La on Ni's site in amorphous Ni50Zr50, mean over sites by PBEsol on r²SCAN geometries (remark: the same calculation in r2SCAN missed its lab check; a learned potential made the glass; only 1 site gave a value; sites were chosen for an easy hop of the host's atom) => activation energy of the vacancy hop relative to Ni's own (barrier difference less binding) -0.52 eV